DFT results

compound; symmetry; method; remark; E_f [eV atom⁻¹]
InAgMg2Se4; I-42m, tetragonal; optB86b-vdW; doubtful: it includes the strain energy of another functional's geometry; -0.81
Sc3BC3; P4/mmm; r2SCAN meta-GGA; -; -0.74